Calculations on interstitial P in TiC [Fm-3m] (P takes a site of C and pushes that atom out, under 1 bar of P2, if no compound forms) with r2SCAN (remark: not checked against measurements; the lowest interstitial has a host atom off its site, which may take a high barrier to reach; in the undisturbed crystal it would dissolve less, bind to vacancies more strongly and perhaps move faster) yield a log10 of the phosphorus solubility (atoms per host atom) at 100 °C of -48.3, a log10 of the phosphorus solubility (atoms per host atom) at 400 °C of -28.5 and a log10 of the phosphorus solubility (atoms per host atom) at 800 °C of -19.3. With r2SCAN, we obtain for the P_i defect in Ni3Si [Pm-3m, no. 221] (at 1 bar P2, assuming no compound formation) (remark: not checked against measurements; the small cell strains the interstitial, raising its energy) a log10 of the phosphorus solubility (atoms per host atom) at 100 °C of -31.8, a log10 of the phosphorus solubility (atoms per host atom) at 400 °C of -19.5 and a log10 of the phosphorus solubility (atoms per host atom) at 800 °C of -13.7. Calculations on the P_i defect in Ta [Im-3m, no. 229] (at 1 bar P2, assuming no compound formation) with RPBE on rescaled r²SCAN geometries (remark: not checked against measurements) yield a log10 of the phosphorus solubility (atoms per host atom) at 400 °C of -2.2 and a log10 of the phosphorus solubility (atoms per host atom) at 800 °C of -3.1. Calculations on one phosphorus atom captured by a single vacancy in W [Pm-3n, no. 223] (lowest-energy W site, thermal-equilibrium vacancies, p(PH3) = p(H2) = 1 bar, no compound formed) with r²SCAN+rVV10 on rescaled r²SCAN geometries (remark: not checked against measurements; beyond the dilute limit, so only a formal value) yield a log10 of the phosphorus solubility (atoms per host atom) at 800 °C of -1.9. With RPBE on rescaled r²SCAN geometries, we obtain for one phosphorus atom captured by a single vacancy in Pd [Fm-3m, no. 225] (exposed to P2 gas at 1 bar, equilibrium vacancy population, compound formation suppressed) (remark: not checked against measurements; run without spin, though r2SCAN would give the crystal moments; beyond the dilute limit, so only a formal value) a log10 of the phosphorus solubility (atoms per host atom) at 100 °C of 17.4, a log10 of the phosphorus solubility (atoms per host atom) at 400 °C of 8.3 and a log10 of the phosphorus solubility (atoms per host atom) at 800 °C of 4.1. Calculations on the P_i defect in Ti2N [P4_2/mnm, no. 136] (P on the N site with the host atom pushed off it, p(P2) = 1 bar, assuming no compound formation) with r²SCAN+rVV10 on rescaled r²SCAN geometries (remark: not checked against measurements; the lowest interstitial has a host atom off its site, which may take a high barrier to reach; in the undisturbed crystal it would dissolve less, bind to vacancies more strongly and perhaps move faster; beyond the dilute limit, so only a formal value) yield a log10 of the phosphorus solubility (atoms per host atom) at 100 °C of 1.8 and a log10 of the phosphorus solubility (atoms per host atom) at 400 °C of -1.1. Calculations on the P_i defect in AlTi2C [P6_3/mmc, no. 194] (at 1 bar P2, assuming no compound formation) with r²SCAN+rVV10 on rescaled r²SCAN geometries (remark: not checked against measurements; beyond the dilute limit, so only a formal value) yield a log10 of the phosphorus solubility (atoms per host atom) at 100 °C of 17.1, a log10 of the phosphorus solubility (atoms per host atom) at 400 °C of 7.3 and a log10 of the phosphorus solubility (atoms per host atom) at 800 °C of 2.9.